Computed values

[DFT-PBEsol] Cd3Mg3Se2Te4 [Cm]: calculated minimum direct band gap = 1.236 eV